- wurtzite aluminum arsenide (space group P6_3mc): PET-OMAD-S (machine-learned potential) second-order elastic constant C44 29.52 GPa, νH 0.285, Vickers hardness (empirical model) 5.333 GPa, polycrystalline longitudinal sound velocity 5.636 km s⁻¹, transverse elastic wave velocity in the polycrystal 3.091 km s⁻¹, ΘD (elastic) 361.4 K; vs measured: AlAs (F-43m): Poisson's ratio = 0.27, longitudinal speed of sound = 5.7 km/s (approximate, derived from GaAs/AlAs superlattice line frequencies with elastic model, along growth axis, Raman folded acoustic phonons); AlAs (sphalerite, F-43m): microindentation hardness = 500 kgf/mm² (50 g load), Debye temperature = 417 K
- half-Heusler ScAuSn (space group F-43m): hybrid DFT (HSE06) theoretical energy gap 0.6 eV